DFT-r2SCAN predicts that CrTiSi (P-62m, no. 189) has a plasma frequency of 1.44 eV, a rms Fermi velocity of 1.99 ×10⁵ m/s, a resistivity times mean free path of 56.4 ×10⁻¹⁶ Ω m², a lowest plasma frequency of 1.12 eV, a highest plasma frequency of 1.93 eV and a resistivity times mean free path along best axis of 37.1 ×10⁻¹⁶ Ω m².

r2SCAN+rVV10 predicts that UTl2NaS4 (P2/m, no. 10) has a volume of 26 Å³ per atom.

DFT-r2SCAN gives Ir3NpK2O12 (R-3m, no. 166) a resistivity times mean free path along worst axis of 297 ×10⁻¹⁶ Ω m² and a spin polarisation of current of -16 %.

DFT-r2SCAN gives YTaCo4B4 (P4/mmm) a field gradient Vzz (Y) of -7.62 ×10²¹ V/m², a field gradient's asymmetry (Y) of 0.00, a field gradient Vzz (Ta) of -23.9 ×10²¹ V/m², a field gradient's asymmetry (Ta) of 0.00, a quadrupole coupling size (Ta) of 1834 MHz and a highest NQR line (Ta) of 393 MHz.